* CdMnS2 (Cm), +2.4% uniaxial strain along [100]: PET-OMat-S+D3(BJ) (machine-learned potential) strain-induced change in total energy 1.750 meV atom⁻¹, uniaxial stress (tension positive) 1.066 GPa
* ScAlN2 (P4/mmm), -2% biaxial strain in the (110) plane: PBE strain-induced change in total energy 12.00 meV atom⁻¹, ⟨σ∥⟩ (tension positive) -9.698 GPa
* LiAuS (Fddd), +3% biaxial strain in the (100) plane, other dimensions held: PBE (remark: doubtful) strain-induced change in total energy 8.246 meV atom⁻¹
* AlNi2O6Sb (R3), (0001) plane strained biaxially by +2%, remaining dimensions unchanged: PET-OMat-S (machine-learned potential) strain-induced change in total energy 11.37 meV atom⁻¹, ⟨σ∥⟩ (tension positive) 8.454 GPa
* MoS8W3 (R3m), -2.25% equibiaxial strain in (0001): SevenNet-l3i5+D3(BJ) (machine-learned potential) strain-induced change in total energy 16.47 meV atom⁻¹, ⟨σ∥⟩ (tension positive) -7.110 GPa
* W3Mo2 (Fmmm), -3% biaxial strain in the (001) plane: PET-MAD-S 1.6 (machine-learned potential) strain-induced change in total energy 38.40 meV atom⁻¹, ⟨σ∥⟩ (tension positive) -13.37 GPa
* B2La4N5 (C2/m), -1.6% uniaxial deformation along [100]: CHGNet 0.3.0 (machine-learned potential) strain-induced change in total energy 0.873 meV atom⁻¹, uniaxial stress (tension positive) -1.145 GPa
* molybdenum mononitride (MoN) (P6_3/mmc), (0001) plane strained biaxially by +1.6%, remaining dimensions unchanged: PET-OMat-S (machine-learned potential) strain-induced change in total energy 12.63 meV atom⁻¹, ⟨σ∥⟩ (tension positive) 12.06 GPa
* disilver carbonate (Ag2CO3) (P2_1/m), +4.5% equibiaxial strain in (100): PBEsol strain-induced change in total energy 15.95 meV atom⁻¹, ⟨σ∥⟩ (tension positive) 4.105 GPa
* manganese(II) molybdate (MnMoO4) (Cmmm), +0.5% equibiaxial strain in (010): PET-OMat-S (machine-learned potential) strain-induced change in total energy 8.767 meV atom⁻¹, ⟨σ∥⟩ (tension positive) 2.336 GPa
* triphylite (lithium iron(II) phosphate), (100) plane strained biaxially by +1.6%, remaining dimensions unchanged: PET-OMat-S (machine-learned potential) (remark: not the ground state) strain-induced change in total energy 3.359 meV atom⁻¹, ⟨σ∥⟩ (tension positive) 3.020 GPa
* SnSi7C8 (P3m1), -0.8% biaxial strain in the (0001) plane: PBE strain-induced change in total energy 2.457 meV atom⁻¹, ⟨σ∥⟩ (tension positive) -4.351 GPa
* NiMoAl10 (P312), -1.5% biaxial strain in the (0001) plane, other dimensions held: PET-MAD-S 1.6 (machine-learned potential) strain-induced change in total energy 5.952 meV atom⁻¹, ⟨σ∥⟩ (tension positive) -4.636 GPa
* AgAu2Pt3 (C2), +1.6% equibiaxial strain in (001): EAM (force field) strain-induced change in total energy 5.948 meV atom⁻¹, ⟨σ∥⟩ (tension positive) 3.618 GPa
* α-quartz silicon(IV) oxide, +1.2% equibiaxial strain in (0001): PET-OMAD-S+D3(BJ) (machine-learned potential) strain-induced change in total energy 0.893 meV atom⁻¹, ⟨σ∥⟩ (tension positive) 0.969 GPa
* SnGe3S2Se2 (Pm), +1.6% biaxial strain in the (001) plane: optB88-vdW strain-induced change in total energy 3.064 meV atom⁻¹, ⟨σ∥⟩ (tension positive) 1.185 GPa
* Cd4Hg4S7Se (Pm), +0.5% equibiaxial strain in (001): SevenNet-0 (machine-learned potential) strain-induced change in total energy 0.263 meV atom⁻¹, ⟨σ∥⟩ (tension positive) 0.311 GPa
* MoSSe (P-6m2), -2% equibiaxial strain in (0001): LDA strain-induced change in total energy 12.80 meV atom⁻¹, ⟨σ∥⟩ (tension positive) -5.726 GPa
* S3Se7Sn5 (P3m1), +3% equibiaxial strain in (0001): r2SCAN+D3(BJ) strain-induced change in total energy 17.97 meV atom⁻¹, ⟨σ∥⟩ (tension positive) 3.652 GPa
* GeSi (R3m), +0.8% equibiaxial strain in (0001): PBE strain-induced change in total energy 1.565 meV atom⁻¹, ⟨σ∥⟩ (tension positive) 1.401 GPa
* In3GaP3As (Pmm2), +1.2% biaxial strain in the (001) plane: PET-OMat-S+D3(BJ) (machine-learned potential) strain-induced change in total energy 1.893 meV atom⁻¹, ⟨σ∥⟩ (tension positive) 1.010 GPa
* W2MoO9 (P-3m1), +3.6% biaxial strain in the (0001) plane: MACE-MPA-0 (machine-learned potential) strain-induced change in total energy 29.26 meV atom⁻¹, ⟨σ∥⟩ (tension positive) 8.863 GPa
* tetragonal PbTiO3 (P4mm), +2.4% uniaxial strain along [100]: PET-OMat-S (machine-learned potential) strain-induced change in total energy 2.932 meV atom⁻¹, uniaxial stress (tension positive) 2.812 GPa
* SrPbHf2O6 (Amm2), -2.4% uniaxial strain along [010], other dimensions held: PET-OMat-S+D3(BJ) (machine-learned potential) strain-induced change in total energy 7.184 meV atom⁻¹, uniaxial stress (tension positive) -7.017 GPa
* cubic cadmium(II) telluride, (110) plane strained biaxially by +1%, remaining dimensions unchanged: TPSS strain-induced change in total energy 1.784 meV atom⁻¹, ⟨σ∥⟩ (tension positive) 0.784 GPa
* tetragonal InTe (I4/mcm), +6.75% shear strain between [001] and [100]: PBE strain-induced change in total energy 5.545 meV atom⁻¹, shear stress component 0.783 GPa
* BaO6PbZr2 (Pmm2), +1% uniaxial deformation along [001]: PET-OMat-S (machine-learned potential) strain-induced change in total energy 0.773 meV atom⁻¹, uniaxial stress (tension positive) 1.617 GPa
* γ-tellurium(IV) oxide, -0.75% equibiaxial strain in (001): PBE strain-induced change in total energy 0.393 meV atom⁻¹, ⟨σ∥⟩ (tension positive) -0.301 GPa
* Al2NP (R3m), +0.75% equibiaxial strain in (0001): PBE strain-induced change in total energy 1.196 meV atom⁻¹, ⟨σ∥⟩ (tension positive) 1.692 GPa
* INaSiSr2 (P4mm), +1% uniaxial deformation along [001]: PBEsol strain-induced change in total energy 0.237 meV atom⁻¹, uniaxial stress (tension positive) 0.244 GPa
* InGa3Te4 (P3m1), -0.75% uniaxial strain along [1-100]: rVV10 strain-induced change in total energy 0.297 meV atom⁻¹, uniaxial stress (tension positive) -0.392 GPa
* Mg2S4SeZn3 (R3m), +1.5% equibiaxial strain in (0001): PET-MAD-S 1.6 (machine-learned potential) strain-induced change in total energy 3.627 meV atom⁻¹, ⟨σ∥⟩ (tension positive) 1.770 GPa